Simulation summary

A hydroxyl's O at interstitial H (charge -1; with two electrons trapped on metals) in a-InGaZnO (In:Ga:Zn = 1:2:1) was studied in LAK ΔSCF on r²SCAN geometries (remark: a learned potential made the glass; without the cell's charged background, about 0.2 eV higher per unit of positive charge; some sites may ionize in a larger cell; most sites include a lasting rearrangement of the glass; most sites are probably less stable than at charge +1), where its core-level O 1s binding-energy shift (relative to its element's mean in the defect-free film, mean over 33 sites) equals 1.14 eV, its core-level O 1s binding-energy shift (relative to its element's mean in the defect-free film, lowest of 33 sites) equals 0.05 eV, its core-level O 1s binding-energy shift (relative to its element's mean in the defect-free film, highest of 33 sites) equals 2.26 eV, its core-level O 1s binding-energy shift (relative to its element's mean in the defect-free film, mean over the 4 sites where it's bonded to 2 Ga) equals 1.73 eV, its core-level O 1s binding-energy shift (relative to its element's mean in the defect-free film, mean over the 5 sites where it's bonded to 1 Ga and 1 Zn) equals 1.08 eV and its core-level O 1s binding-energy shift (relative to its element's mean in the defect-free film, mean over the 5 sites where it's bonded to 2 In and 1 Ga) equals 1.31 eV.